Computed values

According to LAK with a full core hole on r2SCAN geometries, an O atom (neighbours In at 2.12 Å (which has 5 O), In at 2.15 Å (5 O), In at 2.20 Å (5 O), In at 2.27 Å (6 O)) in amorphous In-Ga oxide (In:Ga = 3:1) (defect-free, quenched sample 4, 1 eV broadening, energy scale calibrated to ZnO's measured peak) (remark: such values missed their lab check; a learned potential made the glass) has an onset of the O K-edge absorption (where the cross-section reaches 0.25 Mb) of 531.72 eV, a centroid of the O K-edge absorption (over 528 to 548 eV) of 538.19 eV, a peak energy of the O K-edge absorption (1st of 3 peaks) of 533.1 eV, a peak energy of the O K-edge absorption (2nd of 3 peaks) of 535.9 eV and a peak energy of the O K-edge absorption (3rd of 3 peaks) of 538.8 eV. According to r2SCAN+rVV10, the (21-30)-plane 180° domain wall of wz-AlN (an IDB* broken by a kink at every 2.5 cells, which steps forward by shifting these kinks along, with both directions across the polar axis strained by +5%) has a mean bond length of Al (inside a domain) of 1.936 Å, a mean bond length of Al (at the wall) of 1.934 Å and a mean bond length of Al (at the moving wall's transition state) of 1.941 Å.